Computed values

Re_5 on clean ZrN(100), putative global minimum, unreacted with the surface by RPBE (remark: the same calculation in r2SCAN+rVV10 missed its lab check; the program warned about an electronic state) => energy gain per atom on clustering of isolated adatoms (positive if clustering is favorable) 1.72 eV, dissociation energy for loss of one atom as an isolated adatom 2.78 eV, formation energy per atom relative to the bulk metal 1.91 eV, average binding energy per atom of the supported cluster, free-atom reference (positive = bound) 5.13 eV, E_frag (3 + 2 atoms, fragments adsorbed) 4.00 eV
bare Mo(110) slab, C atom (bonded to O and 2 C, and to Mo of the surface; one of 2 alike) of intact adsorbed 2,2,6,6-tetramethyl-3,5-heptanedione (enol), 0.65 nm⁻² coverage by RPBE ΔSCF on r²SCAN+rVV10 geometries (remark: not checked against measurements) => core-level C 1s binding-energy shift (relative to C bonded to O and 2 C in gaseous Hthd, a mean over 2 such atoms, after adding the adsorbate-free surface's work function) -2.42 eV
diffusion of the Ni vacancy along the coincidence interface of NiAl(110) with O-terminated α-quartz SiO2(0001), lattices matched 15:8 by surface cells, in-plane rotation 30°, SiO2 lattice strained to fit by 2.9% and 0.8% by DFT (PBEsol) (remark: the same calculation in r2SCAN missed its lab check; an idealized interface) => migration barrier along [001] 1.72 eV, migration barrier along [1-10] 2.11 eV, lowest activation energy for migration along the boundary minus that in the bulk -0.92 eV, migration barrier in the easiest direction minus the bulk's, plus the segregation energy -1.93 eV
gaseous ReBr, name: rhenium monobromide by binary-encounter-Bethe (BEB) theory on G0W0 levels//ωB97X-D3(BJ) (remark: not checked against measurements; a ground state's spin is unsure) => total electron-impact ionization cross section at 50 eV 10.7 Å², total electron-impact ionization cross section at 70 eV 10.7 Å², total electron-impact ionization cross section at 100 eV 10.0 Å², total electron-impact ionization cross section at 200 eV 7.61 Å², total electron-impact ionization cross section at 500 eV 4.33 Å², total electron-impact ionization cross section at 1000 eV 2.59 Å²
silicon-rich amorphous SiN:H containing 13 at.% hydrogen (modeled as Si52N56H16), reaction Si-H + H2 → Si-H + H2 of one molecule with one Si-H bond, at one 1.49 Å bond picked for a low transition state, with the attacked Si bonded to 1 H, 2 N and 1 Si, and the leaving H to 1 Si by r²SCAN on r²SCAN+rVV10 geometries (remark: the same calculation in r2SCAN+rVV10 missed its lab check on reaction energies; the glass is a bond-switching model; an exchange, so it measures only a rearrangement of the glass) => E_products − E_reactants (free molecule and empty glass as reactants, byproduct removed to the gas phase) 0.00 eV
InP [F-43m], S substituting for P at the P core of a 30° Shockley partial, Burgers vector 1/6⟨112⟩, line along ⟨110⟩, glide plane (111), core structure: glide set, with its core atoms paired along the line, one defect per 16.7 Å of line by HSE06 on r²SCAN geometries (remark: not checked against measurements) => stable q (core site, E_F − E_V = E_g/2) 1 e, thermodynamically stable defect charge state in bulk, midgap Fermi level 1 e
amorphous InGaZnO4, O atom (neighbours Ga at 1.83 Å (which has 3 O), Ga at 1.87 Å (4 O), Zn at 2.12 Å (4 O); 2.51 Å from the defect) at an O vacancy holding one H (charge 0; as H on metal; the missing O was bonded to 1 In, 1 Ga and 2 Zn; nearest metals Zn at 2.0 Å, Zn at 2.0 Å, Ga at 2.5 Å, In at 2.6 Å and Ga at 3.3 Å) by LAK on r²SCAN geometries (remark: a learned potential made the glass; this form is never the stable one in HSE06) => s-projected atomic spin population (PAW sphere) 0.007 electrons, atomic p spin population (PAW sphere) 0.087 electrons
oxidative attack of H2O2 on the Si–Ge bond of the Si(GeH3)(OH)F–GeH3 cluster model of SiGe in water, stepwise oxidative pathway, 1 M etchant, 3 added explicit waters by ωB97M-V/SMD//B3LYP-D4 (remark: this method missed its lab check) => G(reactant complex) − G(separated reactants) at 25 °C 23.0 kJ/mol, ΔG of the adduct intermediate with respect to the separate reactants at 25 °C 53.9 kJ/mol, ΔG(isolated reactants → TS2) at 25 °C (Ge-O formation, Si-Ge and O-O cleavage and H transfer in TS2) 83.9 kJ/mol, Gibbs free energy of the product complex relative to the separated reactants at 25 °C -455.6 kJ/mol
AlFI2/D0_23-ZrAl3(110) (Al-terminated) by detailed balance with unit sticking on optB88-vdW//rev-vdW-DF2 (remark: the same calculation in rev-vdW-DF2 missed its lab check on binding energies) => log10(k_des/s⁻¹) at 200 °C -9.4, log10(k_des/s⁻¹) at 300 °C -4.7, log10(k_des/s⁻¹) at 400 °C -1.5
bare Ni(111) slab, adsorbed product of the step MoCl5 → MoCl4* + Cl*, 1.20 nm⁻² coverage by r²SCAN on r²SCAN+rVV10 geometries (remark: the product may have lower forms) => Φ_(surface+adsorbate) 4.97 eV
amorphous Ga-Zn oxide (Ga:Zn = 2:1), O atom (bonded to 1 Ga and 3 Zn at 1.90 to 2.03 Å), defect-free, quenched sample 5 by HSE06 on r²SCAN geometries (remark: such values missed their lab check; a learned potential made the glass) => ¹⁷O quadrupolar coupling constant C_Q 1.36 MHz
elementary step Si3H8* → SiH3SiH2SiH2* + H* on the Si termination of TaSi2(10-12) at 9.2 nm⁻² Cl precoverage, slab area 1.53 × 10⁻¹⁴ cm² per cell by r²SCAN+rVV10//rev-vdW-DF2 (remark: the same calculation in rev-vdW-DF2 missed its lab check on clean surfaces' barriers; the layer has a lower arrangement that the search missed; the surface itself rearranges; the layer rearranges into a higher form than its reference, and a lower one may exist; may include a further rebuilding of the surface; the layer is metastable; getting through the layer probably has a higher barrier) => E_TS relative to the gas-phase reactant 0.70 eV
amorphous indium-gallium oxide (1:5 In:Ga), O atom (bonded to 3 Ga; 3.85 Å from the defect) at interstitial H (charge -1; as a hydroxyl; nearest metals Ga at 2.3 Å, Ga at 2.7 Å, Ga at 2.7 Å, Ga at 2.7 Å and In at 2.8 Å) by LAK on r²SCAN geometries (remark: such values missed their lab check; a learned potential made the glass; metals trap two of the electrons, and in HSE06 such forms are almost never as stable as charge +1; includes a lasting rearrangement of the glass) => ¹⁷O quadrupolar coupling constant C_Q 4.16 MHz
amorphous gallium-zinc oxide (1:1 Ga:Zn), O atom (neighbours Ga at 1.83 Å (which has 4 O), Zn at 1.97 Å (4 O), Zn at 2.07 Å (4 O), Zn at 2.31 Å (4 O)), pristine, quenched model 3, 1 eV broadening, energies calibrated against the measured ZnO peak by LAK with a full core hole on r²SCAN geometries (remark: not checked against measurements; a learned potential made the glass) => maximum cross-section σ_max of the 1st of 2 O K-edge absorption peaks 0.78 Mb, O K-edge absorption cross section at the 2nd of 2 peaks 1.24 Mb
EtOH adsorbed on diamond(111), with one H on each top C atom, molecular adsorbate, areal density 1.14 nm⁻² by r²SCAN+rVV10 => net atoms-in-molecules (Bader) charge on the adsorbate -0.02 e, change in vacuum level on adsorption -0.54 eV
[Y(H3SiO4)(OH)(H2O)6]+ in aqueous media, square antiprismatic, singlet, ligand bound by 1 O, protonated at O ×3; ligand, in any protonation state: silicate by B3LYP-D4/C-PCM with no outer waters => Y–O bond distance to the ligand 2.222 Å, d(Y–OH) 2.236 Å, length of the shortest Y–OH₂ bond 2.456 Å, Y–H2O bond length (max) 2.497 Å